Simulation summary

BiCuBa(11-20) surface (P-6m2, no. 187), 9.3 Å thick film by HISS -> electron affinity (EA) 2.63 eV
Cs2Cd2AsBi (P4mm, no. 99) by DFT-r2SCAN -> density of states N(E) averaged over approximately E_F ± 0.4 eV 0.097 states/eV per atom
InNb4Te4Se4(001) surface (F-43m, no. 216), 5.5 Å thick film by DFT-r2SCAN -> density of states N(E) averaged over approximately E_F ± 0.2 eV 0.826 states/eV per atom
Sr3CoPtO6 (R-3c), Fe substituting for Co, 1 in 4 by DFT-r2SCAN -> net spin magnetization integrated over the cell 13 μB
YNbN2 (Pnma), neutral N vacancy (next to 2 Nb), 32-atom cell by DFT-PBEsol -> density of states N(E) averaged over approximately E_F ± 0.4 eV 0.339 states/eV per atom
Cu3Sr2Se2O2 (I4/mmm, no. 139), neutral Se vacancy (VSe), 36-atom simulation cell by DFT-PBEsol (remark: doubtful: a missing or small moment may come from starting with too little spin, or none) -> density of states N(E) averaged over approximately E_F ± 0.4 eV 0.286 states/eV per atom
PdAl2, (110) film, about 15 Å thick by DFT-PBEsol -> cell parameter a 4.163 Å, unit-cell parameter b 5.888 Å, mean distance to the closest neighbouring atom 2.521 Å, distance between the outermost atomic planes 12.40 Å
Tl2FrCl3 (I4/mmm, no. 139) by DFT-r2SCAN -> orientationally averaged effective hole mass (harmonic average) 0.840 m_0
MoTa5N6 (P-6, no. 174), neutral Mo on the Ta site (MoTa) (site 3 of 4), 36-atom host supercell, chemical potentials taken from the elemental phases by SCAN+rVV10 (remark: doubtful: it includes the strain energy of another functional's geometry) -> formation energy 2.34 eV
WTa15 (Pm-3m, no. 221), vanadium substitutional on Ta (site 1 of 4), sublattice concentration 1/30 by DFT-r2SCAN -> cell parameter a 6.575 Å, average nearest-neighbor distance at the 8-coordinate dopant site 2.834 Å, volume change per atom -0.773 %
CrTi3N4 (Pmmm, no. 47), neutral H interstitial defect (H_i), 32-atom simulation cell by OFR2 -> density of states N(E) averaged over approximately E_F ± 0.4 eV 0.411 states/eV per atom, spin polarisation in the vicinity of the Fermi level 3.38 %, maximum spin magnetic moment on a single atom 2.360 μB
ordered Mg2.5Zn0.5Ga2 (P4/mmm, no. 123), neutral Ga vacancy (VGa) (site 2 of 2), 40-atom simulation cell by DFT-r2SCAN -> mean outward NN displacement Δr around the defect -0.103 Å, maximum atomic displacement in the host lattice 0.173 Å
Pt2FeW (I4/mmm, no. 139) by DFT (LDA) -> net spin moment 0.47 μB per atom
Rb2Pd3S4 (Fddd), (010) surface, 5.4 Å film by DFT (LDA) -> electron affinity (EA) 3.59 eV
CuTa2O6 (Imm2), (100) surface, 11.3 Å film by DFT-PBEsol -> maximum spin magnetic moment on a single atom 0.560 μB
Zn5S2SeTe2(010) surface (Cm, no. 8), 8.1 Å thick film by DFT-HSE06 -> γ_surf 0.29 J/m^2